Computed values

When Ag₅Mg₅Ca₂ (Pmmm, no. 47) is calculated with DFT-r2SCAN, the shear modulus is 22.9 GPa, the Young's modulus of elasticity is 59.7 GPa, the Poisson ratio is 0.30, the crystallographic density D_x is 4.60 g/cm^3, the bulk modulus under hydrostatic loading is 49.2 GPa and the universal anisotropy factor A_U is 0.18.